First-principles data

[rev-vdW-DF2] 4-layer stack of GaS in AbbA CaaC BccB CbbC stacking, sites lettered from the bottom, anions in capitals (remark: not checked against measurements): valence band maximum relative to the vacuum above = -5.911 eV, conduction band minimum relative to the vacuum above = -4.159 eV
[r²SCAN] wurtzite GaN (No. 186), Asᵢ defect, charge +3: on-site force constant of As (softest direction) = 12.0 eV/Å², on-site force constant of As (intermediate direction) = 16.8 eV/Å², on-site force constant of As (stiffest direction) = 31.4 eV/Å²
[r²SCAN+rVV10] B3 (zinc blende) Al₀.₇₅Sc₀.₂₅N with compensating vacancy fractions of 2.08% on the cation site and 2.08% on the N site, stress-free, one quasi-random Al35Sc12N47 cell (remark: the same calculation in HSE06 missed its lab check): theoretical band gap (counting any defect levels) = 0.97 eV
[r²SCAN] Sb diffusion along the (11-21)[1-100] symmetric tilt grain boundary in hcp Ru (remark: this method missed its lab check): segregation energy from its most stable site in bulk Ru (negative if bound) = -0.57 eV
[PBEsol on r²SCAN geometries] cubic intermetallic RhAl (No. 221), Na_Al defect, rich limits set by the pure elements or spontaneous vacancies, ignoring other compounds (remark: not checked against measurements): solution energy (Rh-rich, Na from bulk Na) = 0.27 eV, solution energy (Al-rich, Na from bulk Na) = 2.20 eV
[r²SCAN with a full core hole] amorphous mixed oxide of indium, gallium and zinc in the atomic proportions 3:1:2, mean spectrum of 56 random O atoms, defect-free, 1 eV broadening, energy scale calibrated to ZnO's measured peak (remark: such values missed their lab check; a learned potential made the glass): onset of the O K-edge absorption (where the cross-section reaches 0.25 Mb) = 531.70 eV, centroid of the O K-edge absorption (over 528 to 548 eV) = 538.45 eV, peak energy of the O K-edge absorption (the only peak) = 534.0 eV
[TASK] an O vacancy with added H near the interface of SiO2 on the polar faces of GaN, 5.8 Å into the amorphous SiO2 from interface 1, the Ga face, (0001), of GaN against SiO2 (remark: one site in one model; the same calculation in HSE06 missed its lab check): transition level above valence band of GaN (+1/-1) = 2.80 eV
[ωB97M-V/C-PCM//B3LYP-D4] aq. reaction producing ZnF(OH)(H₂O)₂ + TeH₂ from HF + Zn(OH)(TeH)(H₂O)₂, undissociated molecules at 1 mol/L in pure water, no explicit solvent (remark: checked against only a few measurements): Gibbs energy of reaction at 25 °C = 23.8 kJ/mol
[ωB97X-D3(BJ)] the gas-phase oxidative addition Mo(CH2CHCHCH2)2 + CH3CH2I → Mo(CH2CHCHCH2)2(C2H5)I: activation entropy at 298 K and 1 bar (from separated reactants, singlet path) = -201.6 J/(mol K), zero-point contribution to the activation enthalpy (from separated reactants, singlet path) = 6.0 kJ/mol
[HSE06 (relaxed in HSE06) + transition-state theory with r²SCAN prefactors] interstitial H in non-crystalline Ga-Zn oxide of metal ratio Ga:Zn = 1:1, mean over samples (remark: a learned potential made the glass; the activation energy is too high, to judge by measurements): log10 of the defect's diffusivity in cm²/s (charge +1, at 100 °C) = -16.8, log10 of the defect's diffusivity in cm²/s (charge +1, at 200 °C) = -13.6
[DD-RSH-CAM] rhombohedral YOF (No. 166), Ir_Y defect: distance from the Ir atom to its nearest neighbour, O (charge 0) = 1.87 Å, displacement of the Ir atom from the lattice site (charge 0) = 1.05 Å, distance from the Ir atom to its nearest neighbour, O (charge -1) = 1.96 Å, displacement of the Ir atom from the lattice site (charge -1) = 1.09 Å, distance from the Ir atom to its nearest neighbour, O (charge -2) = 2.02 Å, displacement of the Ir atom from the lattice site (charge -2) = 1.24 Å
[HSE06 ΔSCF on r²SCAN geometries] HfZrO₄ (hafnium zirconium oxide) (No. 7), nearest-neighbor Y_Hf–V_O pair, polar orthorhombic phase, Hf and Zr in alternate (001) planes, charge -1, on the O site with 2 Hf at 2.12 to 2.24 Å and 2 Zr at 2.15 to 2.26 Å, atom: Hf with 6 O at 2.04 to 2.28 Å, 2.3 Å from the defect (remark: such values missed their lab check, which had only other elements; the frozen core may make Hf's shifts 10 to 20% too large): core-level Hf 4f binding-energy shift (relative to the perfect crystal) = -0.79 eV